Calculated properties

compound	space group	system	functional	remark	mass enhancement factor
Be₅Fe	#216	-	PBEsol+DMFT	doubtful: differences from other cells or methods may come from unequal k-meshes, smearings or other settings	1.772
Ti₃Pd₁₃	#187	cell parameters taken from Ti₃Ni₁₃	PBEsol+DMFT	doubtful: differences from other cells or methods may come from unequal k-meshes, smearings or other settings	1.042